Simulation summary

crystal  space group  case  functional  remark  result
Ni2PdPtFe6 (110)  P4mm  film 5.6 angstroms in thickness  HSEsol  -  E_vac − EF 4.60 eV
HfSTe  -  atomically thin sheet  DFT (LDA)  -  electronic density of states near the Fermi level (within about 0.4 eV) 0.180 states/eV per atom
CuAg3  R-3m  -  EAM (force field)  -  elastic stiffness coefficient c44 30.68 GPa; Poisson's ratio from the Hill-averaged bulk and shear moduli 0.358; vL (polycrystal) 4.048 km s⁻¹; aggregate shear-wave velocity VS 1.901 km s⁻¹; θD from the mean sound velocity 253.7 K
ordered Mg0.5Cd0.5S (010)  Pna21  film 8.1 angstroms in thickness  DFT-r2SCAN  -  surface formation energy 0.53 J/m2
AlAgZr (11-20)  P-6m2  film 9.0 angstroms in thickness  SevenNet-0 (machine-learned potential)  -  surface formation energy 1.33 J/m2
SnLaSbO6  P312  -  DFT-r2SCAN  -  enthalpy of formation -2.41 eV/atom
In2AgNi (010)  Imm2  film 8.6 angstroms in thickness  DFT-PBEsol  -  calculated band-gap energy 0.00 eV
Cu2NiCo3  Pm  -  DFT-HSE06  -  cell volume per atom 12.1 Å3/atom
AgNCS  P21/m  -  DFT-r2SCAN  -  me* 0.60 mₑ
VSn2PtS8  Cm  sheet, 2 layers  r2SCAN+D3(BJ)  -  conduction band minimum below the vacuum level 6.21 eV
Au4NiY5 (110)  P4/mmm  film 7.5 angstroms in thickness  DFT-PBEsol  -  electronic density of states near the Fermi level (within about 0.2 eV) 0.870 states/eV per atom
1T-vanadium dibromide  -  atomically thin sheet, 1L  DFT (LDA)  not the ground state  energy of cleavage 0.17 J/m2